Simulation summary

With HSE06, we obtain for Ca2CoFe7O24Sr6 (space group Cmm2) a magnitude of the largest Fe magnetic moment within atomic spheres of 3.52 μ_B, a magnitude of the largest Co magnetic moment within atomic spheres of 2.73 μ_B and a magnitude of the largest O magnetic moment within atomic spheres of 0.19 μ_B.
With HSE06, we obtain for Co3O6Pa (space group P-1) a magnitude of the largest Co magnetic moment within atomic spheres of 2.62 μ_B.
With HSE06, we obtain for FeMn2O18Ta6 (space group C2/m) a magnitude of the largest Mn magnetic moment within atomic spheres of 4.22 μ_B and a magnitude of the largest Fe magnetic moment within atomic spheres of 3.49 μ_B.
Calculations on H3NiO7STb (space group Pnma) with HSE06 (remark: 4f moments left out) yield a magnitude of the largest Ni magnetic moment within atomic spheres of 1.72 μ_B.